Relaxed structures from a DFT study of Zn on Se's site in free-standing monolayer 2H-WSe2

They can include metastable forms and reference structures, such as a clean host or a free molecule. Learned potentials proposed many of the starting structures, and made any amorphous part.

A slab (Se71W36Zn, charge -2), relaxed in HSE06:
108
Lattice="19.7233 0 0 -9.8616 17.0809 0 0 0 19" pbc="T T F"
Se 3.326 1.879 7.813
Se 16.399 1.879 7.816
Se -1.647 4.787 7.815
Se 1.646 4.787 7.815
Se -8.184 16.109 7.814
Se 8.182 16.107 7.814
Se 0 1.898 7.891
Se 6.587 1.894 7.854
Se 9.862 1.895 7.867
Se 13.138 1.894 7.856
Se 4.932 4.746 7.858
Se 8.22 4.743 7.866
Se 11.505 4.743 7.867
Se 14.792 4.745 7.86
Se -3.29 7.604 7.856
Se 0 7.606 7.854
Se 3.29 7.604 7.855
Se 6.574 7.593 7.866
Se 9.862 7.591 7.871
Se 13.15 7.593 7.866
Se -4.929 10.439 7.867
Se -1.643 10.445 7.861
Se 1.643 10.445 7.861
Se 4.929 10.439 7.867
Se 8.216 10.438 7.866
Se 11.507 10.438 7.866
Se -6.565 13.277 7.854
Se -3.281 13.282 7.861
Se 0 13.285 7.865
Se 3.281 13.282 7.861
Se 6.564 13.276 7.855
Se 9.862 13.283 7.858
Se -4.918 16.125 7.852
Se -1.637 16.128 7.861
Se 1.638 16.128 7.862
Se 4.918 16.125 7.854
W 4.938 2.831 9.504
W 8.219 2.843 9.525
W 11.505 2.843 9.526
W 14.786 2.831 9.506
W 1.718 2.887 9.456
W 18.01 2.89 9.457
W -3.277 5.707 9.506
W -0.001 5.701 9.497
W 3.278 5.706 9.505
W 6.575 5.694 9.522
W 9.862 5.691 9.528
W 13.149 5.694 9.523
W -4.928 8.542 9.526
W 4.928 8.542 9.526
W 8.216 8.542 9.528
W 11.508 8.542 9.528
W -1.645 8.551 9.519
W 1.645 8.55 9.518
W -6.571 11.389 9.525
W -3.283 11.39 9.526
W 0 11.389 9.526
W 3.283 11.39 9.526
W 6.571 11.388 9.526
W 9.862 11.387 9.521
W -8.202 14.236 9.504
W -4.923 14.227 9.517
W -1.642 14.233 9.525
W 1.642 14.233 9.526
W 4.923 14.227 9.519
W 8.202 14.236 9.505
W 9.86 16.997 9.456
W -6.568 17.078 9.495
W -3.278 17.077 9.517
W 0 17.076 9.526
W 3.278 17.077 9.519
W 6.569 17.076 9.497
Zn 0.004 1.896 11.066
Se 3.262 1.895 11.163
Se 6.567 1.893 11.18
Se 9.862 1.895 11.186
Se 13.157 1.893 11.182
Se 16.465 1.895 11.163
Se -1.627 4.723 11.165
Se 1.629 4.723 11.163
Se 4.917 4.736 11.163
Se 8.214 4.742 11.185
Se 11.51 4.742 11.186
Se 14.807 4.736 11.164
Se -3.28 7.587 11.182
Se 0 7.586 11.168
Se 3.28 7.586 11.181
Se 6.57 7.589 11.185
Se 9.862 7.591 11.186
Se 13.153 7.589 11.186
Se -4.929 10.44 11.186
Se -1.642 10.438 11.187
Se 1.642 10.438 11.187
Se 4.928 10.439 11.186
Se 8.218 10.443 11.185
Se 11.505 10.444 11.185
Se -6.575 13.294 11.18
Se -3.287 13.287 11.186
Se 0 13.285 11.187
Se 3.287 13.286 11.187
Se 6.575 13.294 11.181
Se 9.862 13.301 11.163
Se -4.936 16.135 11.166
Se -1.645 16.131 11.186
Se 1.644 16.13 11.187
Se 4.936 16.134 11.168
Se -8.23 16.157 11.162
Se 8.229 16.154 11.164

A slab (Se71W36Zn, charge +1, net moment 1 μB), relaxed in HSE06:
108
Lattice="19.7233 0 0 -9.8616 17.0809 0 0 0 19" pbc="T T F"
Se -0.005 1.914 7.722
Se 3.318 1.9 7.733
Se 16.395 1.895 7.723
Se -1.657 4.755 7.746
Se 6.586 1.898 7.789
Se 9.86 1.896 7.795
Se 13.134 1.897 7.785
Se 1.656 4.732 7.765
Se 4.936 4.748 7.799
Se 8.22 4.749 7.799
Se 11.499 4.749 7.796
Se 14.782 4.751 7.79
Se -3.294 7.589 7.798
Se 0.002 7.575 7.805
Se 3.293 7.581 7.805
Se 6.577 7.595 7.809
Se 9.86 7.599 7.81
Se 13.143 7.598 7.804
Se -4.937 10.438 7.81
Se -1.644 10.429 7.802
Se 1.648 10.428 7.805
Se 4.939 10.436 7.815
Se 8.221 10.444 7.816
Se 11.501 10.445 7.813
Se -6.584 13.287 7.807
Se -3.288 13.277 7.799
Se 0.003 13.275 7.801
Se 3.293 13.277 7.803
Se 6.589 13.29 7.811
Se 9.862 13.293 7.818
Se -8.239 16.133 7.773
Se -4.927 16.124 7.792
Se -1.64 16.124 7.792
Se 1.643 16.124 7.792
Se 4.933 16.125 7.794
Se 8.248 16.141 7.782
W 3.27 0.023 9.43
W 16.457 0.028 9.431
W 0.025 0.075 9.41
W 1.676 2.784 9.378
W 4.93 2.836 9.448
W 14.79 2.84 9.439
W 18.03 2.822 9.359
W -0.003 5.643 9.438
W 16.438 5.68 9.447
W 6.579 0.001 9.451
W 13.148 0.002 9.45
W 8.218 2.847 9.458
W 11.504 2.848 9.456
W 3.282 5.673 9.458
W 6.578 5.692 9.465
W 9.861 5.695 9.465
W 13.142 5.695 9.459
W -1.647 8.526 9.461
W 1.648 8.525 9.465
W 4.931 8.532 9.473
W 8.218 8.544 9.475
W 11.504 8.545 9.472
W 14.791 8.535 9.467
W -6.579 11.394 9.474
W -3.286 11.382 9.466
W 0.001 11.376 9.464
W 3.289 11.382 9.469
W 6.581 11.395 9.477
W 9.863 11.395 9.479
W -4.933 14.231 9.46
W -1.644 14.23 9.458
W 1.648 14.23 9.46
W 4.938 14.234 9.463
W -8.221 14.257 9.471
W 8.227 14.258 9.473
W 0.001 17.076 9.455
Se 3.278 1.88 11.107
Se 6.574 1.893 11.115
Se 9.863 1.894 11.118
Se 13.152 1.897 11.112
Se 16.446 1.894 11.1
Se -1.633 4.686 11.097
Se 1.621 4.672 11.098
Se 4.932 4.733 11.118
Se 8.22 4.74 11.127
Se 11.505 4.741 11.124
Se 14.79 4.737 11.108
Se -3.285 7.572 11.122
Se -0.001 7.553 11.107
Se 3.282 7.569 11.129
Se 6.575 7.586 11.134
Se 9.862 7.59 11.133
Se 13.149 7.587 11.129
Se -4.93 10.436 11.129
Se -1.642 10.425 11.126
Se 1.643 10.425 11.128
Se 4.932 10.436 11.133
Se 8.219 10.442 11.14
Se 11.507 10.442 11.139
Se -6.575 13.3 11.131
Se -3.287 13.285 11.123
Se 0.001 13.28 11.12
Se 3.29 13.287 11.126
Se 6.58 13.304 11.134
Se 9.864 13.302 11.137
Se -4.942 16.143 11.101
Se -1.644 16.13 11.117
Se 1.648 16.131 11.118
Se 4.948 16.147 11.102
Se -8.223 16.196 11.108
Se 8.243 16.207 11.101
Zn -0.041 2.074 11.278

A slab (Se71W36Zn, net moment 2 μB), relaxed in HSE06:
108
Lattice="19.7233 0 0 -9.8616 17.0809 0 0 0 19" pbc="T T F"
Se -0.002 1.897 7.809
Se 3.308 1.894 7.789
Se 6.579 1.899 7.835
Se 9.86 1.898 7.844
Se 13.142 1.899 7.835
Se 16.413 1.894 7.789
Se 4.933 4.746 7.838
Se 8.218 4.745 7.844
Se 11.502 4.745 7.844
Se 14.787 4.746 7.837
Se -1.654 4.764 7.789
Se 1.651 4.764 7.789
Se -3.293 7.594 7.836
Se -0.001 7.593 7.835
Se 3.29 7.594 7.836
Se 6.575 7.592 7.844
Se 9.86 7.591 7.847
Se 13.146 7.592 7.844
Se -4.933 10.437 7.845
Se -1.646 10.439 7.839
Se 1.643 10.439 7.839
Se 4.93 10.437 7.844
Se 8.216 10.435 7.844
Se 11.504 10.435 7.844
Se -6.575 13.278 7.836
Se -3.288 13.283 7.839
Se -0.002 13.284 7.842
Se 3.284 13.283 7.839
Se 6.572 13.278 7.835
Se 9.86 13.28 7.837
Se -8.206 16.113 7.789
Se -4.93 16.13 7.835
Se -1.643 16.131 7.839
Se 1.64 16.131 7.839
Se 4.927 16.13 7.835
Se 8.203 16.113 7.789
W 1.669 2.861 9.425
W 18.051 2.861 9.425
W 9.86 17.049 9.425
W 3.267 0.009 9.474
W 6.574 0.002 9.497
W 13.146 0.002 9.496
W 16.453 0.01 9.474
W 4.924 2.84 9.489
W 8.214 2.846 9.504
W 11.506 2.846 9.504
W 14.796 2.84 9.488
W -3.281 5.691 9.489
W -0.002 5.671 9.474
W 3.278 5.691 9.489
W 6.574 5.693 9.503
W 9.86 5.692 9.507
W 13.146 5.693 9.503
W -1.648 8.539 9.497
W 1.645 8.539 9.497
W 4.929 8.537 9.504
W 8.216 8.54 9.507
W 11.505 8.54 9.508
W 14.792 8.537 9.505
W -3.287 11.387 9.503
W -0.001 11.385 9.502
W 3.285 11.387 9.503
W 6.574 11.388 9.504
W 9.86 11.385 9.503
W 13.146 11.388 9.505
W -8.217 14.241 9.489
W -4.934 14.231 9.497
W -1.647 14.234 9.502
W 1.644 14.234 9.501
W 4.931 14.231 9.497
W 8.214 14.241 9.489
W -0.001 17.079 9.503
Se 3.253 1.895 11.141
Se 16.467 1.895 11.141
Se -1.627 4.716 11.141
Se 1.624 4.716 11.141
Se -0.001 7.573 11.143
Se -4.948 16.14 11.143
Se 4.945 16.14 11.143
Se -8.234 16.161 11.141
Se 8.231 16.161 11.141
Zn -0.001 1.897 11.211
Se 6.563 1.897 11.16
Se 9.86 1.896 11.164
Se 13.158 1.897 11.159
Se 4.922 4.739 11.152
Se 8.214 4.742 11.167
Se 11.506 4.742 11.167
Se 14.799 4.739 11.152
Se -3.283 7.581 11.16
Se 3.28 7.582 11.16
Se 6.571 7.589 11.167
Se 9.86 7.59 11.169
Se 13.15 7.589 11.167
Se -4.932 10.438 11.164
Se -1.644 10.433 11.163
Se 1.641 10.434 11.163
Se 4.929 10.438 11.164
Se 8.217 10.44 11.167
Se 11.503 10.44 11.167
Se -6.581 13.293 11.16
Se -3.292 13.287 11.163
Se -0.001 13.284 11.162
Se 3.289 13.287 11.163
Se 6.578 13.293 11.159
Se 9.86 13.293 11.152
Se -1.649 16.132 11.163
Se 1.646 16.132 11.163

A slab (Se71W36Zn, charge +1, net moment 1 μB), relaxed in rev-vdW-DF2:
108
Lattice="19.8263 0 0 -9.9132 17.1701 0 0 0 19" pbc="T T F"
Se -0.018 1.897 7.734
Se -1.673 4.801 7.728
Se -8.245 16.182 7.73
Se 3.285 1.925 7.78
Se 6.598 1.915 7.812
Se 9.909 1.913 7.818
Se 13.217 1.915 7.807
Se 16.516 1.921 7.761
Se 1.657 4.743 7.781
Se 4.947 4.764 7.821
Se 8.251 4.768 7.819
Se 11.555 4.769 7.811
Se 14.859 4.773 7.798
Se -3.313 7.643 7.789
Se 0.004 7.632 7.798
Se 3.306 7.619 7.812
Se 6.603 7.624 7.819
Se 9.904 7.626 7.814
Se 13.208 7.632 7.801
Se -4.957 10.493 7.799
Se -1.648 10.498 7.796
Se 1.66 10.494 7.806
Se 4.959 10.487 7.819
Se 8.256 10.485 7.812
Se 11.561 10.485 7.802
Se -6.604 13.341 7.79
Se 9.911 13.344 7.8
Se -3.298 13.356 7.796
Se 0.008 13.359 7.807
Se 3.314 13.357 7.811
Se 6.615 13.351 7.808
Se -4.954 16.218 7.799
Se -1.648 16.222 7.806
Se 1.659 16.223 7.81
Se 4.973 16.225 7.816
Se 8.271 16.205 7.763
W 1.587 2.821 9.437
W -1.642 2.927 9.397
W -9.849 17.149 9.398
W 3.264 0.002 9.454
W 6.607 0.004 9.486
W 9.916 0.001 9.493
W 13.227 0.011 9.49
W 16.572 0.029 9.466
W 4.931 2.852 9.495
W 8.25 2.862 9.5
W 11.569 2.865 9.496
W 14.883 2.866 9.476
W -3.299 5.729 9.465
W -0.018 5.687 9.454
W 3.284 5.706 9.495
W 6.6 5.718 9.503
W 9.907 5.721 9.498
W 13.211 5.728 9.485
W -1.659 8.586 9.473
W 1.654 8.581 9.486
W 4.951 8.576 9.501
W 8.256 8.581 9.499
W 11.562 8.583 9.489
W 14.866 8.584 9.48
W -3.302 11.448 9.479
W 0.003 11.445 9.484
W 3.307 11.449 9.494
W 6.613 11.449 9.497
W 9.914 11.439 9.487
W 13.215 11.444 9.481
W -8.253 14.31 9.467
W -4.959 14.302 9.474
W -1.652 14.311 9.484
W 1.661 14.314 9.491
W 4.971 14.311 9.491
W 8.272 14.318 9.478
Se 3.237 1.885 11.149
Se 16.582 1.93 11.143
Se 1.599 4.721 11.147
Se -0.007 7.609 11.143
Se -4.979 16.221 11.144
Se 8.311 16.259 11.143
Se 6.591 1.901 11.176
Se 9.913 1.908 11.176
Se 13.236 1.915 11.171
Se -1.645 4.77 11.15
Se 4.939 4.759 11.179
Se 8.255 4.766 11.184
Se 11.567 4.772 11.176
Se 14.875 4.777 11.154
Se -3.304 7.631 11.156
Se 3.289 7.619 11.176
Se 6.603 7.627 11.184
Se 9.912 7.63 11.178
Se 13.218 7.633 11.169
Se -4.955 10.493 11.16
Se -1.652 10.489 11.161
Se 1.65 10.49 11.17
Se 4.957 10.492 11.176
Se 8.264 10.493 11.177
Se 11.568 10.492 11.17
Se -6.609 13.354 11.157
Se -3.307 13.356 11.161
Se 0.002 13.355 11.165
Se 3.314 13.361 11.174
Se 6.625 13.367 11.172
Se 9.922 13.355 11.156
Se -8.256 16.223 11.152
Se -1.656 16.216 11.17
Se 1.663 16.221 11.173
Se 4.992 16.237 11.152
Zn -0.138 1.832 11.272

A slab (Se71W36Zn, net moment 2 μB), relaxed in rev-vdW-DF2:
108
Lattice="19.8263 0 0 -9.9132 17.1701 0 0 0 19" pbc="T T F"
Se 0 1.908 7.819
Se 3.323 1.908 7.788
Se 6.613 1.91 7.83
Se 9.913 1.909 7.839
Se 13.213 1.91 7.831
Se 16.504 1.907 7.788
Se -1.661 4.785 7.788
Se 1.661 4.786 7.788
Se 4.959 4.771 7.834
Se 8.262 4.77 7.838
Se 11.564 4.77 7.838
Se 14.868 4.771 7.834
Se -3.308 7.634 7.831
Se 0 7.63 7.833
Se 3.309 7.634 7.83
Se 6.61 7.632 7.838
Se 9.913 7.631 7.842
Se 13.216 7.632 7.838
Se -4.957 10.492 7.839
Se -1.653 10.494 7.833
Se 1.653 10.494 7.833
Se 4.958 10.492 7.839
Se 8.261 10.492 7.838
Se 11.566 10.491 7.838
Se -6.608 13.349 7.831
Se 6.608 13.35 7.83
Se -3.304 13.353 7.833
Se 0 13.354 7.836
Se 3.304 13.353 7.833
Se 9.914 13.352 7.834
Se -8.252 16.201 7.788
Se -4.957 16.217 7.833
Se -1.651 16.216 7.833
Se 1.651 16.216 7.833
Se 4.957 16.216 7.833
Se 8.252 16.201 7.788
W 3.282 0.013 9.492
W 6.61 0.003 9.512
W 13.216 0.003 9.512
W 16.545 0.013 9.492
W 1.683 2.879 9.451
W 4.951 2.855 9.505
W 8.258 2.862 9.519
W 11.568 2.862 9.519
W 14.875 2.854 9.505
W 18.145 2.879 9.451
W -3.295 5.722 9.505
W 0 5.697 9.492
W 3.295 5.723 9.505
W 6.61 5.724 9.517
W 9.913 5.722 9.521
W 13.217 5.724 9.517
W -4.956 8.582 9.519
W -1.656 8.585 9.512
W 1.656 8.585 9.512
W 4.956 8.583 9.519
W 8.26 8.586 9.521
W 11.566 8.586 9.521
W -6.61 11.449 9.519
W -3.303 11.447 9.517
W 0 11.444 9.515
W 3.303 11.448 9.517
W 6.611 11.449 9.519
W 9.913 11.446 9.517
W -8.257 14.317 9.505
W -4.959 14.305 9.512
W -1.654 14.31 9.515
W 1.654 14.309 9.515
W 4.959 14.305 9.511
W 8.257 14.317 9.505
W 9.913 17.137 9.451
W 0 17.168 9.517
Zn 0.001 1.91 11.212
Se 3.275 1.906 11.181
Se 6.6 1.907 11.195
Se 9.913 1.907 11.198
Se 13.227 1.907 11.195
Se 16.552 1.905 11.181
Se -1.635 4.744 11.181
Se 1.635 4.744 11.181
Se 4.949 4.766 11.186
Se 8.259 4.768 11.201
Se 11.568 4.768 11.201
Se 14.878 4.765 11.187
Se -3.299 7.623 11.195
Se 0 7.613 11.178
Se 3.299 7.624 11.195
Se 6.607 7.63 11.201
Se 9.913 7.631 11.202
Se 13.22 7.63 11.201
Se -4.955 10.493 11.198
Se -1.651 10.489 11.197
Se 1.651 10.489 11.197
Se 4.956 10.493 11.198
Se 8.261 10.496 11.201
Se 11.565 10.496 11.201
Se -6.613 13.363 11.195
Se -3.307 13.357 11.197
Se 0 13.354 11.195
Se 3.307 13.357 11.197
Se 6.613 13.363 11.195
Se 9.914 13.364 11.187
Se -8.274 16.245 11.181
Se -4.972 16.225 11.178
Se -1.656 16.217 11.197
Se 1.656 16.217 11.197
Se 4.972 16.225 11.178
Se 8.274 16.244 11.181

A slab (Se71W36Zn, charge -1, net moment 1 μB), relaxed in rev-vdW-DF2:
108
Lattice="19.8263 0 0 -9.9132 17.1701 0 0 0 19" pbc="T T F"
Se 3.298 1.905 7.823
Se 6.604 1.908 7.848
Se 13.223 1.908 7.848
Se 16.529 1.904 7.823
Se -1.656 4.81 7.786
Se 1.655 4.81 7.786
Se 4.95 4.765 7.849
Se 14.876 4.765 7.849
Se -3.307 7.64 7.838
Se 3.307 7.64 7.838
Se 6.607 7.625 7.849
Se 13.22 7.625 7.849
Se 0 7.655 7.829
Se -4.954 10.491 7.846
Se -1.653 10.506 7.837
Se 1.653 10.506 7.838
Se 4.954 10.491 7.846
Se 8.258 10.482 7.845
Se 11.568 10.482 7.845
Se -6.6 13.341 7.835
Se 6.6 13.341 7.836
Se 9.913 13.338 7.835
Se -3.301 13.358 7.841
Se 0 13.363 7.846
Se 3.302 13.358 7.842
Se -8.236 16.181 7.796
Se -4.958 16.218 7.843
Se -1.652 16.221 7.849
Se 1.652 16.221 7.849
Se 4.958 16.218 7.844
Se 8.236 16.181 7.796
Se 0 1.893 7.855
Se 9.913 1.909 7.858
Se 8.258 4.764 7.856
Se 11.568 4.764 7.856
Se 9.913 7.622 7.854
W 6.607 0.001 9.527
W 9.913 -0.002 9.533
W 13.22 0.001 9.528
W -1.645 2.939 9.468
W 1.644 2.94 9.468
W 4.942 2.851 9.519
W 8.253 2.857 9.536
W 11.573 2.857 9.536
W 14.885 2.851 9.52
W -3.285 5.732 9.514
W 0 5.732 9.493
W 3.284 5.732 9.514
W 6.602 5.721 9.531
W 9.913 5.716 9.536
W 13.224 5.721 9.531
W -4.954 8.585 9.526
W -1.655 8.6 9.515
W 1.654 8.599 9.515
W 4.953 8.584 9.527
W 8.258 8.579 9.531
W 11.569 8.579 9.53
W -6.607 11.443 9.524
W 6.607 11.442 9.525
W 9.913 11.435 9.521
W -3.302 11.452 9.524
W 0 11.453 9.522
W 3.302 11.452 9.524
W -8.251 14.299 9.505
W -4.956 14.304 9.52
W -1.654 14.312 9.527
W 1.654 14.312 9.527
W 4.956 14.304 9.521
W 8.251 14.299 9.506
W 9.913 17.074 9.464
W -6.634 17.155 9.508
W 6.634 17.155 9.508
Zn 0 1.837 11.148
Se 3.236 1.911 11.177
Se 6.588 1.905 11.211
Se 9.913 1.906 11.214
Se 13.238 1.905 11.212
Se 16.59 1.91 11.177
Se -1.617 4.776 11.201
Se 1.617 4.775 11.201
Se 4.935 4.764 11.196
Se 8.253 4.766 11.214
Se 11.573 4.766 11.214
Se 14.892 4.764 11.197
Se -3.295 7.632 11.201
Se 0 7.636 11.183
Se 3.294 7.632 11.201
Se 6.602 7.628 11.211
Se 9.913 7.628 11.211
Se 13.225 7.628 11.21
Se -4.953 10.494 11.205
Se -1.651 10.498 11.203
Se 1.651 10.498 11.203
Se 4.953 10.493 11.205
Se 8.26 10.49 11.206
Se 11.566 10.491 11.206
Se -6.611 13.355 11.2
Se -3.307 13.358 11.206
Se 0 13.358 11.205
Se 3.307 13.358 11.207
Se 6.611 13.355 11.201
Se 9.913 13.352 11.186
Se -8.277 16.213 11.196
Se -4.974 16.22 11.193
Se -1.657 16.217 11.211
Se 1.657 16.217 11.211
Se 4.974 16.22 11.193
Se 8.277 16.213 11.197

A slab (Se71W36Zn, charge -2), relaxed in rev-vdW-DF2:
108
Lattice="19.8263 0 0 -9.9132 17.1701 0 0 0 19" pbc="T T F"
Se 3.337 1.89 7.796
Se 6.618 1.904 7.833
Se 9.913 1.906 7.844
Se 13.209 1.904 7.833
Se 16.491 1.89 7.797
Se -1.653 4.807 7.796
Se 1.653 4.805 7.797
Se 4.955 4.769 7.838
Se 8.261 4.768 7.845
Se 11.565 4.768 7.845
Se 14.871 4.769 7.838
Se -3.306 7.641 7.833
Se 0 7.646 7.828
Se 3.306 7.641 7.833
Se 6.607 7.632 7.846
Se 13.219 7.632 7.846
Se -4.955 10.494 7.845
Se -1.652 10.5 7.836
Se 1.652 10.5 7.836
Se 4.955 10.494 7.844
Se 8.26 10.494 7.846
Se 11.567 10.494 7.846
Se -6.601 13.349 7.834
Se 6.601 13.348 7.833
Se -3.298 13.351 7.836
Se 0 13.355 7.839
Se 3.298 13.351 7.836
Se 9.913 13.356 7.838
Se -8.23 16.198 7.797
Se -4.944 16.209 7.828
Se -1.646 16.212 7.836
Se 1.646 16.212 7.836
Se 4.944 16.209 7.827
Se 8.229 16.196 7.796
Se 0 1.908 7.877
Se 9.913 7.631 7.851
W 4.96 2.844 9.505
W 14.867 2.844 9.504
W 1.722 2.9 9.463
W 8.261 2.857 9.523
W 11.566 2.857 9.523
W 18.106 2.903 9.462
W -3.291 5.734 9.504
W -0.001 5.735 9.496
W 3.291 5.734 9.504
W 6.607 5.722 9.521
W 9.913 5.72 9.527
W 13.22 5.722 9.521
W -4.952 8.587 9.524
W -1.652 8.596 9.514
W 1.652 8.596 9.514
W 4.952 8.587 9.523
W 8.258 8.587 9.527
W 11.568 8.587 9.527
W -6.605 11.45 9.524
W -3.3 11.45 9.522
W 0 11.449 9.519
W 3.299 11.45 9.521
W 6.605 11.449 9.524
W 9.913 11.449 9.521
W -8.244 14.315 9.505
W -4.947 14.303 9.515
W -1.65 14.308 9.519
W 1.65 14.307 9.519
W 4.947 14.303 9.514
W 8.245 14.315 9.505
W 9.911 17.09 9.463
W -6.598 17.165 9.497
W -3.295 17.164 9.514
W 0 17.165 9.521
W 3.295 17.165 9.514
W 6.599 17.163 9.496
Zn 0 1.908 11.071
Se 3.278 1.901 11.186
Se 6.601 1.901 11.198
Se 9.914 1.903 11.202
Se 13.226 1.901 11.197
Se 16.55 1.9 11.184
Se -1.632 4.75 11.186
Se 1.632 4.749 11.184
Se 4.94 4.76 11.182
Se 8.256 4.766 11.203
Se 11.571 4.766 11.203
Se 14.887 4.76 11.181
Se -3.294 7.627 11.198
Se 0 7.629 11.185
Se 3.294 7.627 11.198
Se 6.603 7.628 11.203
Se 9.913 7.631 11.204
Se 13.224 7.628 11.203
Se -4.953 10.495 11.203
Se -1.65 10.494 11.202
Se 1.65 10.494 11.202
Se 4.952 10.495 11.202
Se 8.26 10.499 11.203
Se 11.566 10.499 11.203
Se -6.607 13.365 11.198
Se -3.302 13.356 11.202
Se 0 13.355 11.2
Se 3.302 13.356 11.202
Se 6.607 13.365 11.198
Se 9.913 13.374 11.182
Se -8.269 16.245 11.185
Se -4.958 16.217 11.186
Se -1.652 16.214 11.202
Se 1.652 16.214 11.201
Se 4.958 16.217 11.185
Se 8.268 16.243 11.186
